Computed values

an N vacancy with added O near the interface of Si2N2O on Si(001), 0.2 Å into the Si from interface 1
functional: r2SCAN
remark: one site in one model; the defect moves or rebonds away from this site; not checked against measurements
energy released on binding a free O atom, with the defect in charge state +1 both before and after: 8.07 eV
BE relative to gas-phase atomic O (EF − EV = 0 in Si, positive = favorable binding): 8.07 eV

Si dangling bond (backed by two Si and one O) with added O near the interface of HfSiO4 on Si(001), 0.6 Å from the bottom HfSiO4/Si(001) interface (interface 2), on the Si side
functional: r2SCAN
remark: one site in one model; the site was built around H, so may be tight; a lower structure may be missing; the passivant also bonds to other atoms; includes a wider rearrangement of the stack; not checked against measurements
BE relative to gas-phase atomic O (EF − EV = 0 in Si, positive = favorable binding): 7.41 eV
binding energy Eb with respect to a free O atom (EF at Si mid-gap, Eb > 0 if bound): 7.88 eV
binding energy Eb with respect to a free O atom (EF at the Si CBM, Eb > 0 if bound): 8.26 eV

N vacancy with added O near the Al2O3/Al0.25Ga0.75N(0001) interface, at a depth of 1.5 Å in Al0.25Ga0.75N, measured from interface 1 between its Ga face (0001) and Al2O3
functional: r2SCAN
remark: one site in one model; the defect moves or rebonds away from this site; not checked against measurements
energy released on binding a free O atom, with the defect in charge state +1 both before and after: 7.59 eV
O binding energy Eb (free-atom reference, positive if bound, EF at Al0.25Ga0.75N midgap): 7.59 eV
energy cost of removing the bound O as a free atom with EF at the conduction band edge of Al0.25Ga0.75N: 7.59 eV

a Ge dangling bond (backed by three O) with added O near the interface of GeO2 on Ge(001), 3.6 Å into the amorphous GeO2 from interface 2
functional: r2SCAN
remark: one site in one model; a nearby site is lower; a lower state of another sort isn't counted; the site was built around H, so may be tight; a lower structure may be missing; the passivant also bonds to other atoms; not checked against measurements
BE relative to gas-phase atomic O (EF − EV = 0 in Ge, positive = favorable binding): 5.40 eV

nitrogen-vacancy–oxygen complex near the interface of SiO2-capped polar GaN, at a depth of 5.9 Å in GaN, measured from interface 2 between its N face (000-1) and SiO2
functional: HSE06
remark: one site in one model; an unsure charge correction; not checked against measurements
energy cost of removing the bound O as a free atom with the Fermi energy at the valence band edge Ev of GaN: 6.75 eV

Si_3≡Si• + O near the interface of SiO2 on Si(001), with the SiO2 nitrided, 1.4 Å from interface 1 on the Si side
functional: HISS
remark: one site in one model; the site was built around H, so may be tight; a lower structure may be missing; the passivant also bonds to other atoms; not checked against measurements
energy released on binding a free O atom, with the defect in charge state -1 both before and after: 6.15 eV
binding energy Eb with respect to a free O atom (EF at the Si CBM, Eb > 0 if bound): 6.15 eV

As dangling bond (backed by one As, one Ga and one In) with added O near the interface of Al2O3 on As-terminated In0.5Ga0.5As(001), 0.9 Å deep in In0.5Ga0.5As, interface 1, top As-terminated In0.5Ga0.5As(001)/Al2O3 interface
functional: HISS
remark: one site in one model; the carrier is trapped on other atoms nearby; the site was built around H, so may be tight; a lower structure may be missing; the passivant also bonds to other atoms; not checked against measurements
energy released on binding a free O atom, with the defect in charge state 0 both before and after: 4.36 eV
energy cost of removing the bound O as a free atom with the Fermi energy at the valence band edge Ev of In0.5Ga0.5As: 5.11 eV